Calculated properties

formula & space group & case & method & remark & binding energy (positive if they attract) [eV] \\
\hline
copper & Fm$\bar{3}$m & substitutional-interstitial Ru-B pair (Ru on the Cu site), 108-site supercell, 4.09 Å apart, sharing 1 host neighbour, B beside 6 Cu & RPBE on rescaled r²SCAN geometries & not checked against measurements; the lone B has another site of nearly the same energy; may not be converged with the k-mesh & 0.044 \\